DFT results

formula & space group & method & result \\
\hline
Zr2Ir2Al & Immm & DFT (r2SCAN) & Zr-site V$_{zz}$ -3.53 ×10²¹ V/m²; EFG asymmetry parameter η at the Zr site 0.60; absolute value of the nuclear quadrupole coupling constant of zirconium 15.0 MHz; highest-frequency Zr NQR line 4.24 MHz; Al-site V$_{zz}$ 4.95 ×10²¹ V/m²; EFG asymmetry parameter η at the Al site 0.66 \\
Zr6CoZn & I4/mmm & DFT (r2SCAN) & Co-site V$_{zz}$ -1.98 ×10²¹ V/m²; EFG asymmetry parameter η at the Co site 0.00; absolute value of the nuclear quadrupole coupling constant of cobalt 20.1 MHz; highest-frequency Co NQR line 4.32 MHz; Zn-site V$_{zz}$ -1.62 ×10²¹ V/m²; EFG asymmetry parameter η at the Zn site 0.00 \\
orthorhombic iron palladium (FePd) & Pmma & DFT (r2SCAN) & stiffness coefficient c$_{44}$ 28.4 GPa; stiffness coefficient c$_{55}$ 27.4 GPa; stiffness coefficient c$_{66}$ 46.7 GPa \\
YSiS3 & P21/c & DFT (r2SCAN) & formation energy from the elements -1.52 eV per atom \\
orthorhombic CoRb$_2$O$_3$ & Cmce & r2SCAN+U & Co-site V$_{zz}$ -7.89 ×10²¹ V/m²; EFG asymmetry parameter η at the Co site 0.53; absolute value of the nuclear quadrupole coupling constant of cobalt 80.1 MHz; highest-frequency Co NQR line 16.7 MHz \\
tetragonal AlRu$_2$P & P4/mmm & DFT (r2SCAN) & number of 4d electrons per ruthenium atom in filled states 7.4; occupied Ru 4d band centre relative to E$_F$ -3.19 eV; number of 3p electrons per aluminum atom in filled states 2.0; occupied Al 3p band centre relative to E$_F$ -4.69 eV; number of 3p electrons per phosphorus atom in filled states 3.2; occupied P 3p band centre relative to E$_F$ -6.04 eV \\
tetragonal Al$_2$AuPt$_2$ & P4/mbm & DFT (r2SCAN) & real dielectric function ε$_1$(633 nm) 1.5; imaginary dielectric function ε$_2$(633 nm) 19 \\
rhombohedral NiFe$_8$Nb$_3$ & R3m & DFT (r2SCAN) & local magnetic moment on Ni 0.60 Bohr magnetons \\